We ran rev-vdW-DF2 on intermetallic VMo2W3 (space group P4/mmm, no. 123) and found that its DOS near E_F (about ±0.2 eV) is 0.500 states/eV per atom.
When PdPtNi2GeSi (space group P4mm) is calculated with r2SCAN, the DOS near E_F (about ±0.2 eV) is 0.166 states/eV per atom.
When C40 vanadium disilicide (+2% (11-20) biaxial strain) is calculated with HSE06, the DOS near E_F (about ±0.2 eV) is 0.390 states/eV per atom, the elastic strain energy is 15.11 meV/atom and the mean biaxial stress (tension positive) is 9.339 GPa.
When vanadium gallium aluminum nitride (V4GaAlN2) (space group P-6m2, no. 187) is calculated with OFR2, the DOS near E_F (about ±0.2 eV) is 0.733 states/eV per atom.
We ran HSE06 on intermetallic MgPtZn (space group Pm, no. 6) and found that its DOS near E_F (about ±0.2 eV) is 0.251 states/eV per atom.
When intermetallic MoRu4Co (space group R3, no. 146) (-0.8% (0001) biaxial strain) is calculated with HSE06, the DOS near E_F (about ±0.2 eV) is 0.818 states/eV per atom, the elastic strain energy is 2.705 meV/atom and the mean biaxial stress (tension positive) is -4.609 GPa.
We ran r2SCAN on Zr4CuZn (space group P4/mmm) and found that its DOS near E_F (about ±0.2 eV) is 0.811 states/eV per atom.
We ran LAK on B2 ruthenium aluminide (space group Pm-3m, no. 221) (shear strain of +4.5% between the [001] and [110] directions) and found that its DOS near E_F (about ±0.2 eV) is 0.781 states/eV per atom, its avg. Fermi velocity v_F is 5.605 10⁵ m/s, its elastic strain energy is 10.90 meV/atom and its shear stress τ is 5.700 GPa.
When TaMoCo4 (space group F-43m) is calculated with r2SCAN (remark: doubtful: a missing or small moment may come from starting with too little spin, or none), the DOS near E_F (about ±0.2 eV) is 1.634 states/eV per atom, the directionally averaged bare plasma frequency is 3.255 eV and the ⟨ρλ⟩ (orientational average) is 9.081 10⁻¹⁶ Ω m².
When yttrium gold silicide (YAu2Si2) (space group I4/mmm, no. 139) is calculated with r2SCAN, the DOS near E_F (about ±0.2 eV) is 0.224 states/eV per atom, the G_H is 49.20 GPa, the isotropic Young's modulus in the Voigt–Reuss–Hill (VRH) scheme is 130.8 GPa, the elastic stiffness coefficient c11 is 186.8 GPa, the elastic stiffness coefficient c12 is 74.27 GPa and the elastic stiffness coefficient c13 is 109.2 GPa.
When intermetallic BaScAl (space group I4/mmm, no. 139) is calculated with WC (remark: doubtful: the average over energy may be far from the value at the Fermi level itself, and can even change the other way), the DOS near E_F (about ±0.2 eV) is 0.780 states/eV per atom.
When Cu2SnS3 (dicopper tin trisulfide) (space group Imm2, no. 44) (+2% biaxial strain in (001), no Poisson relaxation) is calculated with PBEsol, the DOS near E_F (about ±0.2 eV) is 0.088 states/eV per atom, the elastic strain energy is 7.946 meV/atom and the mean biaxial stress (tension positive) is 3.102 GPa.
When intermetallic PdPt5 (space group C2/m, no. 12) is calculated with HSE06, the DOS near E_F (about ±0.2 eV) is 1.185 states/eV per atom.
When Zn2N (space group Pnnm) (on the lattice of Co2N) is calculated with HSE06, the DOS near E_F (about ±0.2 eV) is 0.257 states/eV per atom.
When CrNi2Ag (space group P4/mmm) (at 2.5 GPa) is calculated with r2SCAN, the DOS near E_F (about ±0.2 eV) is 0.836 states/eV per atom and the avg. Fermi velocity v_F is 3.413 10⁵ m/s.
When intermetallic HfTiPt2W2 (space group Imm2, no. 44) (constrained to the HfTiNi2W2 lattice) is calculated with r2SCAN+rVV10, the DOS near E_F (about ±0.2 eV) is 0.816 states/eV per atom.
We ran r2SCAN+SOC on In3PSb2 (space group P3m1, no. 156) and found that its DOS near E_F (about ±0.2 eV) is 0.030 states/eV per atom.
When hafnium zirconium molybdenum nitride (HfZr2MoN4) (space group P-6m2, no. 187) is calculated with LDA, the DOS near E_F (about ±0.2 eV) is 0.504 states/eV per atom.
When intermetallic Sc3Cu2Zn (space group P4/mmm, no. 123) (uniaxial strain ε = +1% along [110]) is calculated with r2SCAN, the DOS near E_F (about ±0.2 eV) is 0.627 states/eV per atom, the elastic strain energy is 0.811 meV/atom and the uniaxial stress (tension positive) is 1.205 GPa.
When HfIr2Si2 (space group I4/mmm) is calculated with optB88-vdW, the DOS near E_F (about ±0.2 eV) is 0.328 states/eV per atom.
We ran v2-sregTM on ReSeTe (space group P3m1) and found that its DOS near E_F (about ±0.2 eV) is 0.776 states/eV per atom and its avg. Fermi velocity v_F is 3.430 10⁵ m/s.
We ran mBEEF on barium silver gold antimonide (Ba2AgAu4Sb3) (space group P-4m2, no. 115) and found that its DOS near E_F (about ±0.2 eV) is 0.276 states/eV per atom.
We ran HSE06 on yttrium scandium indium nitride (YSc2InN) (space group P4/mmm, no. 123) and found that its DOS near E_F (about ±0.2 eV) is 0.404 states/eV per atom.
When MgYGaGe2 (space group P3m1) is calculated with PBEsol, the DOS near E_F (about ±0.2 eV) is 0.171 states/eV per atom, the G_H is 41.82 GPa, the isotropic Young's modulus in the Voigt–Reuss–Hill (VRH) scheme is 104.1 GPa, the elastic stiffness coefficient c11 is 125.0 GPa, the elastic stiffness coefficient c12 is 40.85 GPa and the elastic stiffness coefficient c13 is 42.32 GPa.